compound; symmetry; system; theory; remark; result
Ga₄B₃P₇; Cm; point defect V_P⁰ (site 2 of 7), supercell of 42 atoms; DFT (PBEsol); -; "total magnetization of the cell 0.994 μ_B; highest spin magnetic moment among all atomic sites 0.161 μ_B"
Ti₄TaRu₃Al₂; P4mm; (110) facet, film 8.5 angstroms in thickness; BEEF-vdW; doubtful: it includes the strain energy of another functional's geometry; surface energy per unit area 2.0 J m⁻²
La₃Zn₂Sn₂; Immm; -; r2SCAN+SOC; doubtful: it includes the strain energy of another functional's geometry; heat of formation -0.7 eV atom⁻¹
Rb₃NbSeTe₃; R3m; point defect Se_Te⁰, supercell of 32 atoms; r2SCAN meta-GGA; -; "average displacement of first-nearest-neighbor atoms away from the defect site -0.004 Å; maximum host-atom displacement 0.350 Å"
CaTaN2; R-3m; (10-10) surface, 4.5 Å film; HSE06 hybrid DFT; -; mean density of states in a window of roughly ±0.2 eV centred on E_F 0.237 states/eV per atom
Hf₃Fe₂In; P4/mmm; point defect Hf_Fe⁰, relative to the pure elements, supercell of 24 atoms; PET-OMat-S (machine-learned potential); -; E_form 2.6 eV
Ni3In; P63/mmc; (0001) surface, 6.2 Å film; HSE06 hybrid DFT; doubtful; degree of spin polarisation around E_F -8.06 %
Na2AgCl3; I4/mmm; (001) surface, 8.3 Å film; r2SCAN meta-GGA; -; CBM depth below vacuum 2.4 eV